DFT results

[transition-state theory on r2SCAN+rVV10] hydroxylated rutile SnO2 (110) slab with 4.7 terminal OH/nm² and 4.7 bridging OH/nm², (cyclopentadienyl)tris(dimethylamido)hafnium adsorbed, 1.29 nm² supercell, gas pressure 10 Pa (remark: not checked against measurements; an electron probably moves on adsorption; sensitive to the slab's thickness): log10 θeq of the intact molecule at 250 °C, neglecting reactions = -6.8
[transition-state theory on rev-vdW-DF2//r2SCAN+rVV10] hydroxylated monoclinic ZrO2(-111), with 4.5 bridging OH per nm², carrying the product of Ru(chd)(CO)3 → Ru(chd)(CO)2* + CO, H2 adsorbed, 1.33 nm² supercell, gas pressure 10 Pa (remark: not checked against measurements): log10 θeq of the intact molecule at 250 °C, neglecting reactions = -7.9